We ran HSE on C14H16CoO9 (P-1, triclinic) and found that its theoretical lowest direct bandgap is 3.69 eV. When TlAg3TiSe4 (P-43m) is calculated with r2SCAN+rVV10, the splitting of the top two valence bands is 0.00 eV. We ran r2SCAN+rVV10 shifted to the HSE06 gap on Rb4OF2 (Pbam, orthorhombic) and found that its direct absorption edge (α = 1 μm⁻¹) is 3.17 eV, its theoretical offset of the absorption onset above the band gap is 0.21 eV, its direct absorption edge (α = 10 μm⁻¹) is 4.18 eV, its linear absorption coefficient (direct transitions, 589 nm) is 0.00 per μm and its η_max of an ideal 0.5 μm thick solar cell (direct transitions only) is 2.8 %. We ran r²SCAN on Sc6CuIn2 (P-62m, hexagonal) and found that its ε_2^inter(0.5 eV) is 25, its ε_2^inter(0.75 eV) is 21, its ε_2^inter(1 eV) is 26, its ε_2^inter(1.25 eV) is 24, its ε_2^inter(1.5 eV) is 22 and its ε_2^inter(2 eV) is 14.